Simulation summary

With PBEsol on HSE06 geometries, we obtain for Pt on Ga's site in InGaZnO4 (space group P2/m) (Ga and Zn ordered in rows, charge 0, spin 1/2, about Cs symmetry, nucleus: Pt with 5 O at 2.02 to 2.18 Å, part of the defect and with the most spin) (remark: transition-metal guests' couplings missed their lab check; much of the isotropic part may be the PAW potential's error; the orbital term is left out, and may be large) an A_iso(¹⁹⁵Pt) of 1431 MHz. With r2SCAN-D4/SMD//B3LYP-D4 with no outer waters, we obtain for the aqueous equilibrium [VO2(OH)2]⁻ + C2H4O2 ⇌ [VO2(C2H3O2)(OH)]⁻ + H2O (ligand, in any protonation state: acetate) (remark: not checked against measurements, and ωB97M-V/SMD's mean absolute error on binding constants is 8.1 log units) a logarithm of the equilibrium constant (log_10 K) at 25 °C of -0.2. Calculations on the reaction Si-O + H2O → Si-OH + H-O of one molecule with one Si-O bond in amorphous SiO_x (x = 1.5) in a supercell of composition Si₄₄O₆₆ (one site chosen for a low TS energy: bond length 1.65 Å, Si under attack bound to 3 O and 1 Si, departing O bound to 2 Si, ∠Si–O–Si = 121°) with rev-vdW-DF2 on r2SCAN+rVV10 geometries (remark: the same calculation in r2SCAN+rVV10 missed its lab check on reaction energies; the glass is a bond-switching model) yield a product-state energy with the free molecule plus empty glass as the zero of energy (negative = more stable) of -0.06 eV. With DFT-r2SCAN, we obtain for wurtzite Al₀.₈₃Sc₀.₁₇N doped with 12.5% Y on the cation sites (relaxed lattice parameters and positions (zero stress), one Al₃₄Sc₈Y₆N₄₈ SQS, no configurational averaging) (remark: the same calculation in r2SCAN+rVV10 missed its lab check) an optical dielectric constant normal to the c-axis of 4.93 and an electronic dielectric constant along [0001] of 5.14. Calculations on oxygen vacancy in amorphous In–Ga–Zn–O (In:Ga:Zn = 4:1:1) (simulation cell of 174 atoms, sample ID 7) with r2SCAN + transition-state theory (remark: a learned potential made the glass; not checked against measurements) yield an activation energy of diffusion for the defect in the +2 charge state, 100–400 °C of 1.41 eV and a base-10 logarithm of the diffusivity prefactor D0 in cm²/s in the +2 charge state, 100–400 °C of -2.3. Calculations on Ca on a lattice site (Ca(Ge)) in diamond-cubic Ge (charge state -2, Ca relaxed off-center, resembling an interstitial–vacancy pair, free-carrier scattering neglected) with r2SCAN + T-matrix and Boltzmann transport (remark: this method missed its lab check on dopants that give free carriers; rough, as it's largely extrapolated to long waves) yield a lattice thermal conductivity at 300 K for a defect concentration of 1 × 10²¹ cm⁻³ of 7.96 W/m·K. With RPBE on r2SCAN+rVV10 geometries, we obtain for an MFM capacitor of tetragonal (P4mm) PbTiO₃ (001) with its Rh-terminated RhAl(001) top and bottom electrodes shorted (ferroelectric thickness 17 cation layers, PbO terminal planes, CsCl-structure RhAl contacts strained to match the film, ideally abrupt interfaces, one domain) (remark: the same calculation in HSE06 missed its lab check; the electrode is strained by up to 7.8%) an n-type Schottky barrier with polarisation pointing away from the interface of 0.79 eV, an electron injection barrier at the electrode to which the polarization points of 0.49 eV, a hole injection barrier at the electrode from which the polarization points away of 0.99 eV and a depth of the valence-band maximum below the electrode Fermi level (P toward the interface) of 1.29 eV. With RPBE//rev-vdW-DF2, we obtain for scission of AlHI₂* into AlHI* and I* on γ-TiAl(110) terminated by Al (remark: this method puts whole depositions too far uphill) an energy of reaction with all species adsorbed separately of 0.17 eV. With scalar-relativistic MP2, we obtain for an isolated system of one neutral oxygen atom and one neutral yttrium atom (lowest potential curve found, separated-atom asymptote set to zero) (remark: not checked against measurements) an interaction potential at an internuclear distance of 0.7 Å of 220.8 eV, an interaction potential at an internuclear distance of 0.8 Å of 125.5 eV, an interaction potential at an internuclear distance of 0.9 Å of 70.13 eV, an interaction potential at an internuclear distance of 1 Å of 38.38 eV, an interaction potential at an internuclear distance of 1.1 Å of 19.88 eV and an interaction potential at an internuclear distance of 1.2 Å of 8.743 eV. With DFT-r2SCAN, we obtain for an O atom (bonded to 2 Ga at 1.80 to 1.81 Å) in amorphous Ga-Zn-O with Ga:Zn = 1:1 (melt-quench model no. 1, without defects) (remark: such values missed their lab check; a learned potential made the glass; the sign means little, as η is near 1) a C_Q (e²qQ/h) of ¹⁷O of 4.20 MHz and a η (EFG) of 0.90. Calculations on an O atom (bonded to 1 In and 2 Ga; 3.05 Å from the defect) at an O vacancy (charge +2; the missing O was bonded to 2 In and 1 Ga; nearest metals Ga at 2.1 Å, In at 2.4 Å, In at 2.7 Å, Ga at 3.0 Å and Ga at 3.4 Å) in amorphous In-Ga-O with In:Ga = 1:2 with LAK on r2SCAN geometries (remark: such values missed their lab check; a learned potential made the glass) yield a C_Q (e²qQ/h) of ¹⁷O of 5.74 MHz. With RPBE//r2SCAN+rVV10, we obtain for the reaction Hf(CH3)4* → Hf vacancy + Hf(CH3)4(g) at a top Hf atom (originally bonded to 6 F) on amorphous HfOF₂ (surface unit cell of 1.39 nm²) (remark: not checked against measurements; one site of one small amorphous model) an E_des of the etch product of -0.62 eV.